Simulation summary

We ran LDA on Ge2 Si1 Sn5 (space group Cmm2) and found that its volume is 29.9 Å³/atom. We ran HSE06 on As2 Ga4 N1 P1 (space group Amm2) (remark: doubtful: it includes the strain energy of another functional's geometry) and found that its formation energy is -0.26 eV/atom. When Ag2 Hf1 Li1 Na1 S4 (space group P-42m) (biaxially strained by +2% in the (001) plane) is calculated with evGW0@r²SCAN, the theoretical band gap is 3.13 eV. We ran HSE06 on B1 Cl1 N2 Zn2 (space group C2/c) and found that its volume is 14.2 Å³/atom.